## Sc3Hf2ZrFeTe2 [Amm2]
PBEsol results
remark: doubtful: it includes the strain energy of another functional's geometry
energy of mixing from Sc3Zr3FeTe2 and Sc3Hf3FeTe2 in the Amm2 structure: -17.06 meV/atom